- In3Al2P3As2 (R3m), at 3 GPa: DFT-HSE06 (remark: without LO-TO splitting) maximum zone-center phonon frequency (no LO-TO splitting) 460 cm-1
- Ga4TeSeS2 (Cm), +2% biaxial strain in the (100) plane, other dimensions held: PET-OMAD-S+D3(BJ) (machine-learned potential) (remark: without LO-TO splitting) maximum zone-center phonon frequency (no LO-TO splitting) 327 cm-1
- Pb3SnSe4 (R-3m), -2% biaxial strain in the (0001) plane: DFT-PBEsol (remark: without LO-TO splitting) maximum zone-center phonon frequency (no LO-TO splitting) 161 cm-1
- CsTlIn2I4 (P2/m): DFT-r2SCAN (remark: without LO-TO splitting) maximum zone-center phonon frequency (no LO-TO splitting) 77 cm-1